At the PBEsol level, Si: silicon with 3 O added, structure 657cde shows an energy difference ΔE with respect to the starting configuration of -0.41 eV.